We ran PET-OMat-S (machine-learned potential) on trigonal IrGe4 in P3_121, no. 152 (-4.5% isotropic strain within the (0001) plane) and found that its volume is 17 Å³/atom.

We ran DFT (PBEsol) on orthorhombic Hf5C4P in Immm, no. 71 and found that its volume is 13 Å³/atom.

When Fe3Al in Fm-3m (+1% biaxial strain in the (111) plane) is calculated with DFT (PBEsol), the volume is 12 Å³/atom.

When trigonal Sn2CaBa3O9 in P-3m1, no. 164 (-3% isotropic strain within the (10-10) plane) is calculated with DFT (PBEsol), the volume is 15 Å³/atom.

We ran DFT (PBEsol) on orthorhombic Pb2SnLa6 in Amm2, no. 38 and found that its volume is 33 Å³/atom.

We ran PET-MAD-S 1.6+D3(BJ) (machine-learned potential) on monoclinic Pt2TiS2Se4 in Cm, no. 8 and found that its volume is 21 Å³/atom.

When tetragonal HgAg2SiSe4 in I-42m, no. 121 is calculated with vdW-DF-cx, the volume is 26 Å³/atom.

We ran DFT (PBEsol) on tetragonal PtHfS4 in I4_1md, no. 109 and found that its volume is 20 Å³/atom.